Calculated properties

| compound | case | theory | remark | BE(W 4f7/2) relative to the Fermi edge with single-line experimental calibration [eV] | ΔE_B(W 4f7/2) relative to the substrate line [eV] | W 4f7/2 XPS shift due to initial-state effects, measured from the substrate's own peak [eV] | core-hole screening contribution to the W 4f7/2 BE shift relative to the substrate signal [eV] |
|---|---|---|---|---|---|---|---|
| bare W(110) slab | surface W atom (bonded to 10 W, and to N of the adsorbate; 0.1 Å above the adsorbate-free surface's top heavy atom) beside intact adsorbed SiMe3(NMe2), at a coverage of 0.88/nm² | r²SCAN ΔSCF on r²SCAN+rVV10 geometries | its lab check passed, but had no case like this | 31.29 | -0.10 | 0.09 | -0.19 |